Within r2SCAN+rVV10, a cluster of 6 Ru atoms on the bare TiN(100) surface (lowest-energy structure found, unreacted with the surface) (remark: this method missed its lab check) is found to have an E_b/n relative to isolated adatoms (positive = attractive) of 1.18 eV, a detachment energy of one atom to an isolated adatom of 1.25 eV, an excess energy per atom relative to the bulk metal of 1.84 eV, an average binding energy per atom of the supported cluster, free-atom reference (positive = bound) of 4.83 eV, an E_4 + E_2 − E_N (adsorbed clusters, N the total number of atoms) of 2.35 eV and an E_3 + E_3 − E_N (adsorbed clusters, N the total number of atoms) of 2.58 eV.
Within PBEsol with a finer k-mesh on r2SCAN+rVV10 geometries, an MFM capacitor at 0 V (ferroelectric: tetragonal P4mm PbTiO3 (001), both electrodes: Ir (001)) (17 cation planes thick, ending in TiO2, fcc Ir strained to fit the film, abrupt single-domain model) (remark: the same calculation in HSE06 missed its lab check; carriers spilled into the film in r2SCAN+rVV10, so barriers and fields reflect a pinned band edge, not the interface) is found to have an electron injection barrier at the electrode from which the polarization points away of 0.43 eV, an n-type Schottky barrier with polarisation pointing towards the interface of -0.34 eV, a depth of the valence-band maximum below the electrode Fermi level (P away from the interface) of 1.22 eV and a φ_Bp at the interface where P points from the film into the electrode of 1.99 eV.
Within r2SCAN, the (0001) Shockley partial with b = 1/3⟨1-100⟩ and 30° character in gallium nitride (space group P6_3mc) (Burgers vector 1/3⟨1-100⟩, line along ⟨11-20⟩, glide plane (0001), core structure: Ga core: glide set, with its core atoms paired along the line; N core: glide set, unreconstructed, dipole array with cores 15 Å apart) (remark: not checked against measurements; the cell has little or no gap, so it may not be converged) is found to have a smallest Ga-N bond distance at the N core of the dislocation of 1.86 Å and a largest Ga–N bond distance at the N core of 2.01 Å.
Within LDA, Ti:HfO2 in the non-polar Pbcn phase, 9.38% Ti on cation sites (relaxed lattice parameters and positions (zero stress), one Hf29Ti3O64 SQS, no configurational averaging) (remark: not checked against measurements) is found to have a shortest pseudocubic lattice parameter of 4.854 Å, an intermediate edge length of the pseudocubic cell of 5.113 Å and a maximum pseudocubic lattice parameter of 5.615 Å.
Indium-site erbium in zinc-blende InP (space group F-43m, cubic) (defect charge q = 0, n_def = 1 × 10^20 cm^-3, T = 300 K, RTA solution) was studied in PBEsol (partly with r2SCAN force constants) + T-matrix and Boltzmann transport (remark: the same calculation in r2SCAN missed its lab check), where its cut-off frequency below which phonon modes account for 50% of the lattice heat conduction equals 1.1 THz and its phonon mean free path ℓ at which the normalised accumulated κ is 50% equals 200 nm.
The etch step (*O)2SiF2 + HF(g) + HF(g) → (*O)SiF3 + *OH + HF(g) (HF breaking the Si-O back bond, with a second HF as the proton's relay; once the site has reacted with 1 HF) on fluorine-covered α-cristobalite SiO2(101) at 4.9 F atoms/nm² (1.63 nm² supercell) was studied in RPBE//r2SCAN+rVV10 (remark: not checked against measurements; a better way to the gas may need less), where its desorption energy of the gas-phase product equals 0.02 eV.
the gas-phase dissociation NH2F → NHF + H was studied in ωB97M-V//ωB97X-D3(BJ) (remark: not checked against measurements), where its bond dissociation energy D_0 equals 3.81 eV.
An N atom (in a molecule with no bond to the surface; bonded to H and 2 Si; accepting an H bond from O, donating an H bond to O) of intact adsorbed SiMe3(NHSiMe3) on amorphous InGaZnO4 with 6.9 OH per nm² (coverage 0.86 per nm²) was studied in PBEsol ΔSCF on r2SCAN+rVV10 geometries (remark: not checked against measurements; one small patch, and a learned potential made the glass; the surface is metastable, as it has a lower form), where its core-level N 1s binding-energy shift (relative to N bonded to H and 2 Si in gaseous SiMe3(NHSiMe3)) equals -0.59 eV.
the surface reaction CH2OH* → HCHO* + H* on the Al-terminated γ-TiAl(110) surface was studied in rev-vdW-DF2 (remark: this method missed its lab check), where its activation energy from the adsorbed reactant equals 0.51 eV.
the dissociative attachment process e + ScCl2(NCO) → Cl + ScCl(NCO)⁻ in the gas phase was studied in B2GP-PLYP-D3(BJ)//ωB97X-D3(BJ) (remark: not checked against measurements), where its 0 K thermochemical threshold energy equals 3.65 eV.
Within LAK on r2SCAN geometries, an O atom (bonded to 3 In and 1 Zn at 2.08 to 2.47 Å) in amorphous 2:2:1 indium-gallium-zinc oxide (no defects, quench #6) (remark: such values missed their lab check; a learned potential made the glass) is found to have a ¹⁷O C_Q of 3.98 MHz.
Within scalar-relativistic r2SCAN, an isolated neutral Sb–Os atom pair (lowest-energy state found, classical scattering from the repulsive branch, Os incident on Sb at rest, as a function of laboratory energy) (remark: not checked against measurements) is found to have a stopping cross section due to elastic nuclear collisions at 256 eV of 690 eV Å², a stopping cross section due to elastic nuclear collisions at 769 eV of 1360 eV Å², a stopping cross section due to elastic nuclear collisions at 2562 eV of 2610 eV Å² and a stopping cross section due to elastic nuclear collisions at 7687 eV of 4410 eV Å².